Calculated properties

We ran DFT (PBEsol) on ZrSiC$_2$ (P3m1) (P3m1 ordering, 38% unlike pairs) (remark: doubtful: it includes the strain energy of another functional's geometry) and found that its energy relative to the P63mc order is -30.02 meV/atom.
We ran PBE+D3(BJ) on Zn$_2$MgO$_3$ (P3m1) (P3m1 ordering, 17% unlike pairs) (remark: doubtful: it includes the strain energy of another functional's geometry) and found that its energy relative to the P63mc order is 1.969 meV/atom.
When Ga$_3$PAs$_2$ (P3m1) (P3m1 ordering, 33% unlike pairs) is calculated with DFT-LDA, the energy relative to the P63mc order is -0.003 meV/atom.
When GaAl2N3 (P3m1) (P3m1 order with 17% unlike pairs) is calculated with PET-OMat-S (machine-learned potential), the energy relative to the P63mc order is -0.370 meV/atom.
We ran HSE06 hybrid DFT on WSeTe (P$\bar{3}$m1) (P$\bar{3}$m1 ordering, 10% unlike pairs) (remark: doubtful: it includes the strain energy of another functional's geometry) and found that its energy relative to the P63mc order is 4.618 meV/atom.
We ran DFT (PBE) on HgMgSe2 (P3m1) (P3m1 order with 38% unlike pairs) (remark: doubtful: it includes the strain energy of another functional's geometry) and found that its energy relative to the P63mc order is -5.857 meV/atom.
We ran SCAN on AlGa$_2$N$_3$ (P3m1) (P3m1 ordering, 17% unlike pairs) (remark: doubtful: it includes the strain energy of another functional's geometry) and found that its energy relative to the P63mc order is -0.175 meV/atom.
We ran DFT (PBE) on ordered ZnS$_{0.5}$Se$_{0.5}$ (P3m1) (P3m1 ordering, 12% unlike pairs) and found that its energy relative to the P63mc order is -0.444 meV/atom.
When TiSiC$_2$ (P3m1) (P3m1 ordering, 38% unlike pairs) is calculated with HSEsol (remark: doubtful: it includes the strain energy of another functional's geometry), the energy relative to the P63mc order is -4.745 meV/atom.
We ran DFT (PBE) on ordered Mg$_{0.5}$Cd$_{0.5}$Se (P3m1) (P3m1 ordering, 25% unlike pairs) and found that its energy relative to the P63mc order is -1.300 meV/atom.
We ran DFT (PBEsol) on In$_3$PAs$_2$ (P3m1) (P3m1 ordering, 17% unlike pairs) and found that its energy relative to the P63mc order is -0.265 meV/atom.
We ran DFT (PBEsol) on ordered W$_{0.25}$Mo$_{0.75}$N (Cmce) (remark: doubtful: it includes the strain energy of another functional's geometry) and found that its energy relative to the P63mc order is 5.998 meV/atom.
We ran r2SCAN meta-GGA on TaSSe (P$\bar{3}$m1) (P$\bar{3}$m1 ordering, 10% unlike pairs) (remark: doubtful: it includes the strain energy of another functional's geometry) and found that its energy relative to the P63mc order is -1.090 meV/atom.